DFT results

2×1-reconstructed clean Ge(001), reaction SiH4(g) → SiH3* + H* (dissociative adsorption; SiH3 goes to the P atom and H to the Ge atom) at the two atoms of one dimer (bare Ge and bare P), 2.56 nm² supercell; r2SCAN+rVV10; TS distance between the Si and P atoms that become bonded: 2.60 Å; TS distance between the H and Ge atoms that become bonded: 1.69 Å; d(Si–H) at the TS (bond cleaved): 1.73 Å; lower bound on ν_imag at the transition state: 198 cm-1
2×1-reconstructed clean Si(001), reaction SiH2Cl2(g) → SiHCl2* + H* (dissociative adsorption; SiHCl2 goes to the P atom and H to the Si atom) at the two atoms of one dimer (bare Si and bare P), 2.36 nm² supercell; r2SCAN+rVV10; TS distance between the Si and P atoms that become bonded: 2.71 Å; TS distance between the H and Si atoms that become bonded: 1.63 Å; d(Si–H) at the TS (bond cleaved): 1.67 Å; lower bound on ν_imag at the transition state: 97 cm-1